First-principles data

With HSE, we obtain for Sr<sub>2</sub>IBrF<sub>2</sub> in P4mm, No. 99 a theoretical smallest direct gap of 5.74 eV.
With HSE, we obtain for Y<sub>2</sub>Te<sub>3</sub> in C2/m, No. 12 a theoretical smallest direct gap of 1.94 eV.
With HSE, we obtain for CsVO<sub>3</sub> in Imma, No. 74 a theoretical smallest direct gap of 4.57 eV.
Calculations on RaIBr in F-43m, No. 216 with HSE yield a theoretical smallest direct gap of 5.24 eV.
With HSE, we obtain for KO<sub>3</sub> in Imm2, No. 44 a theoretical smallest direct gap of 3.44 eV and a D<sub>calc</sub> of 1.89 g/cm^3.
Measurements on Be2C (Fm-3m) find a density of 2.42 g/cm³. With HSE06+D3, we obtain for antifluorite Be<sub>2</sub>C a theoretical smallest direct gap of 5.24 eV and a D<sub>calc</sub> of 2.59 g/cm^3.
With r2SCAN+D4, we obtain for Si<sub>3</sub>(NH<sub>3</sub>)NH<sub>4</sub>Br<sub>7</sub> in P1, No. 1 a theoretical smallest direct gap of 3.74 eV.
Calculations on NaZnAs in P4/nmm with HSE yield a theoretical smallest direct gap of 1.22 eV.